We ran PET-MAD-S 1.6 (machine-learned potential) on BaSr3Co2Pd2N2 (Fmmm) (remark: without LO-TO splitting) and found that its ω<sub>max</sub>(Γ) is 858 cm-1. When Ag2ZnSiS4 (I-4) (-0.8% uniaxial strain along [110]) is calculated with HISS (remark: without LO-TO splitting), the ω<sub>max</sub>(Γ) is 524 cm-1.